When a bilayer of GaSe-type GaInS2 (S-In-Ga-S from the bottom) on GaSe-type GaInS2 (S-Ga-In-S from the bottom) in AbbA BaaB stacking (sites lettered from the bottom, anions in capitals) is calculated with optB86b-vdW (remark: not checked against measurements), the distance from the top atomic plane of the lower layer to the bottom atomic plane of the upper layer is 3.032 Å, the interlayer shear mode of rigid layers is 14.3 cm⁻¹ and the rigid-layer breathing mode frequency is 29.1 cm⁻¹. We ran optB86b-vdW on a parallel bilayer of GaS in AbbA BccB stacking (at -2% biaxial strain, sites lettered from the bottom, anions in capitals) (remark: not checked against measurements) and found that its distance from the top atomic plane of the lower layer to the bottom atomic plane of the upper layer is 3.156 Å, its change in electrostatic potential from the bottom vacuum to the top vacuum is -17.1 mV, its interlayer shear mode of rigid layers is 15.5 cm⁻¹, its rigid-layer breathing mode frequency is 29.9 cm⁻¹ and its atom-averaged electrostatic potential of the upper layer minus that of the lower layer is -16.9 mV.